Task: estimate the r2SCAN+rVV10 result for IrSbSe4 [No. 12].
Answer: crystal density 7.28 g/cc, decomposition energy ΔEd (compound minus competing phases) -20 meV per atom and cohesive energy 3.87 eV per atom

Task: estimate the r2SCAN+rVV10 result for the Ag2CdSiTeSe3(001) surface [No. 8].
Answer: γ_surf 0.4 J m-2

Q: What does r2SCAN meta-GGA give for the CaAg10Zn2(100) surface [No. 69]?
A: The work function is 4.0 eV.

Q: What does Boltzmann equation in PET-MAD, on a structure that the potential relaxed and DFT didn't give for TaSbO5 [No. 15] (temperature: 300)?
A: The average phonon thermal conductivity at 300 K from Boltzmann transport with an ML potential is 5.70 W/mK, the κph at 300 K along the most thermally conductive direction, from the BTE using a machine learning potential (MLP) is 11.65 W/mK, the smallest principal value of the MLIP-based BTE lattice thermal conductivity tensor at 300 K is 2.06 W/mK, the lattice thermal conductivity anisotropy ratio κ_max/κ_min at 300 K (BTE, machine-learned potential) is 5.65, the isotopically pure mean κL at 300 K (MLIP, BTE) is 5.70 W/mK and the mean frequency-normalised phonon linewidth at 300 K from MLIP-based Boltzmann transport is 4.70 %.

Task: estimate the HSE06 hybrid DFT result for La3BiO7 [No. 63].
Answer: smallest vertical energy difference, up to 5 eV, between the electron band and the next band near the conduction band edge in HSE06 1.19 eV, averaged effective mass of the heavier carrier type with the HSE06 hybrid functional 2.39 mₑ and heavier-to-lighter carrier ratio of average effective masses (HSE06) 3.07

Q: What does Meep, on r2SCAN with the gap of HSE06 give for Y2Pt2O7 [No. 227]?
A: The wire-grid polarizer extinction ratio at 365 nm is 0.6 dB and the optical transmission through the wire-grid polarizer (WGP) at 365 nm is 96 %.

Task: estimate the r2SCAN+rVV10 result for Cu3InTe4 [No. 115].
Answer: Λ at κ_cum/κL = 0.5 (r2SCAN phonon BTE, 300 K) 57.9 nm and 4ph scattering rate Γ_4ph normalised by the total rate for heat-carrying modes at 300 K (BTE with r2SCAN force constants) 24.2 %

Task: estimate the HSE06 hybrid DFT result for CaAl2O4 [Fd-3m].
Answer: theoretical minimum vertical gap between the valence and conduction bands 6.32 eV

Q: What does HSE06 hybrid DFT give for Na2Zr(OH)6 [No. 147]?
A: The theoretical band-gap energy is 6.9 eV.

Q: What does r2SCAN+U give for Li5Ni3Ti2O10 [No. 2] (remark: without scattering by spins)?
A: The κL along a at 300 K (BTE, r2SCAN+U) is 6.18 W/mK, the κ_lat,b (300 K, BTE, r²SCAN+U) is 5.36 W/mK, the c-axis lattice thermal conductivity at 300 K from the Boltzmann transport equation with r2SCAN+U is 5.48 W/mK, the lattice thermal conductivity along the most conductive direction at 300 K (BTE, r2SCAN+U) is 6.33 W/mK and the average lattice thermal conductivity of the isotopically pure crystal at 300 K (BTE, r2SCAN+U) is 5.80 W/mK.

Task: estimate the HSE06 hybrid DFT result for Cu2ZnGeTe2S2 [No. 5].
Answer: theoretical band-gap energy 1.1 eV

Task: estimate the r2SCAN meta-GGA result for the rhombohedral lead niobate(13-41) surface [No. 160] (remark: perhaps lowered by a distortion).
Answer: γ_surf 0.8 J m-2

Q: What does r2SCAN meta-GGA give for CsRuSe2 [No. 15]?
A: The crystal density is 5.01 g/cc, the decomposition energy ΔEd (compound minus competing phases) is 47 meV per atom and the cohesive energy is 3.74 eV per atom.

Task: estimate the DFT (PBEsol) result for Tc2Al [I4/mmm].
Answer: elastic shear modulus 133 GPa and modulus of elasticity 337 GPa

Task: estimate the r2SCAN+rVV10 result for MgCd2ZnS4 [No. 82].
Answer: crystal density 4.03 g/cc, decomposition energy ΔEd (compound minus competing phases) 21 meV per atom and cohesive energy 3.35 eV per atom

Task: estimate the r2SCAN meta-GGA result for Zn3BeS4 [No. 121].
Answer: magnetic moment per atom 0.0 μB/atom

Task: estimate the r2SCAN+U result for Mg2Co3O8 [No. 2].
Answer: site magnetic moment (max.) 0.90 μB, μ_0M_s 0.00 T and E(lowest non-FM order) − E(FM) -4 meV per magnetic atom

Task: estimate the strained cells' stresses (r2SCAN) result for BiSc3S6 [No. 11].
Answer: P-wave modulus M as provided to AMSET 122 GPa

Q: What does r2SCAN+rVV10 give for the BaSi6N8(011) surface [No. 44]?
A: The γ_surf is 2.5 J m-2.

Q: What does r2SCAN+rVV10 give for Mg2CdZn2Te5 [No. 5]?
A: The crystal density is 4.92 g/cc, the decomposition energy ΔEd (compound minus competing phases) is 12 meV per atom and the cohesive energy is 2.80 eV per atom.

Q: What does r2SCAN meta-GGA give for KGe2N3 [No. 36]?
A: The static k value is 10.

Q: What does HSE06 hybrid DFT give for hexagonal Bi2Ge2Te5?
A: The theoretical minimum vertical gap between the valence and conduction bands is 0.78 eV.

Q: What does r2SCAN meta-GGA give for La2Dy3Pt4 [No. 14]?
A: The bulk modulus B0 is 85 GPa.

Q: What does r2SCAN meta-GGA give for Cu2ZnSnTe2Se2 [No. 1]?
A: The magnetic moment per atom is 0.0 μB/atom.

Q: What does anisotropic Eliashberg theory in r2SCAN give for LaMgAl3 [No. 107] (spin-orbit: if heavy)?
A: The anisotropic Migdal–Eliashberg critical temperature Tc (r²SCAN, SOC-corrected where applicable) is 0.2 K.

Q: What does HSE06, with r2SCAN's spin-orbit correction give for stannite Cu2ZnGeS4 [I-42m]?
A: The theoretical absorber energy bandgap (Eg) in the photodiode is 1.62 eV.

Q: What does Meep, on r2SCAN+rVV10 give for SnSb2Te3 [No. 156]?
A: The wire-grid polarizer extinction ratio at 193 nm is 13.7 dB and the optical transmission through the wire-grid polarizer (WGP) at 193 nm is 25 %.

Task: estimate the r2SCAN+rVV10 result for KSmS2 [No. 166].
Answer: bulk modulus B0 47 GPa

Task: estimate the r2SCAN meta-GGA result for PdAg2 [No. 12].
Answer: crystal density 10.87 g/cc, decomposition energy ΔEd (compound minus competing phases) 6 meV per atom, cohesive energy 3.34 eV per atom and density of states at the Fermi energy 0.29 per eV per atom

Task: estimate the r2SCAN meta-GGA result for Ca3NbO6 [No. 36].
Answer: formation energy from the elements -2.9 eV per atom

Q: What does r2SCAN meta-GGA give for NaLa3Te4 [I4/mmm]?
A: The magnetic moment per atom is 0.0 μB/atom.

Q: What does r2SCAN meta-GGA give for Ba2NdSbO6 [No. 148]?
A: The r2SCAN Boltzmann-transport lattice thermal conductivity κl along the best-conducting direction at 300 K is 1.49 W/mK.